Sn$_2$ZrTiO$_4$S$_2$ in I4mm; MACE-MPA-0 (machine-learned potential); heat of formation: -2.03 eV per atom
antiperovskite Sc$_3$TlC; GGA-PBEsol; heat of formation: -0.69 eV per atom
Ga2AlBSb4 in Cm; r²SCAN; heat of formation: 0.00 eV per atom
CoNi3SiGe3 in Pm; optB86b-vdW (remark: doubtful: it includes the strain energy of another functional's geometry); heat of formation: -0.36 eV per atom
ZrNiAl in P-62m; SevenNet-0 (machine-learned potential); heat of formation: -0.66 eV per atom
Bi$_2$CTe in Cm; AM05 (remark: doubtful: it includes the strain energy of another functional's geometry); heat of formation: 0.77 eV per atom
rhombohedral In2 S1 Se1 Te1 in R3m, #160; PBE+D3(BJ); heat of formation: -0.41 eV per atom
Li$_3$CaGaTe$_4$ in P-43m; GGA-PBEsol; heat of formation: -0.71 eV per atom
Li$_2$PbSnTe$_4$ in I-4; PET-OMAD-S (machine-learned potential); heat of formation: -0.42 eV per atom
monoclinic GaAlO$_3$ in C2/m; DFT-LDA; heat of formation: -2.71 eV per atom
SrV$_3$O$_7$ in Pmmn; PBE+U; heat of formation: -2.71 eV per atom
AgInSTe in R3m; GGA-PBEsol; heat of formation: -0.23 eV per atom